Calculated properties

Task: estimate the r2SCAN ΔSCF result for Ge on Ga's site in β-Ga2O3 (C2/m) (charge +1, on the Ga site with 4 O at 1.84 to 1.87 Å, atom: Ga with 4 O at 1.83 to 1.88 Å, 3.1 Å from the defect) (remark: such values missed their lab check, which had only other elements).
Answer: Ga 2p XPS chemical shift vs. the equivalent site in the defect-free crystal 0.51 eV, ΔE$_B$(Ga 2p) relative to the perfect-crystal Ga site average 0.56 eV, initial-state term of ΔE$_B$(Ga 2p) (defective minus perfect crystal, same site) 0.51 eV and core-hole screening component of the gallium 2p XPS chemical shift vs. the same crystallographic site in the defect-free crystal 0.00 eV

Q: What does HSE06 ΔSCF on r2SCAN geometries give for a Ga atom (neighbours O at 1.82, 1.85, 1.85 and 1.88 Å; nearest metal Zn at 2.85 Å) in amorphous InGaZnO4 (cooled at 3 K/ps) (defect-free, quenched sample 5) (remark: not checked against measurements; a learned potential made the glass)?
A: The Ga 2p BE shift vs. mean Ga BE of the defect-free film is 0.00 eV.

Task: estimate the HSE06 ΔSCF on r2SCAN geometries result for a Ga atom (neighbours O at 1.81, 1.87, 1.87 and 1.91 Å; nearest metal Zn at 2.99 Å) in non-crystalline In–Ga–Zn oxide with [In]:[Ga]:[Zn] = 3:1:2 (no defects, quench #7) (remark: not checked against measurements; a learned potential made the glass).
Answer: Ga 2p BE shift vs. mean Ga BE of the defect-free film 0.30 eV

Task: estimate the HSE06 ΔSCF on r2SCAN geometries result for a Ga atom (neighbours O at 1.84, 1.86, 1.89 and 1.95 Å; nearest metal Zn at 2.83 Å) in non-crystalline In–Ga–Zn oxide with [In]:[Ga]:[Zn] = 2:3:1 (no defects, quench #2) (remark: not checked against measurements; a learned potential made the glass).
Answer: Ga 2p BE shift vs. mean Ga BE of the defect-free film 0.52 eV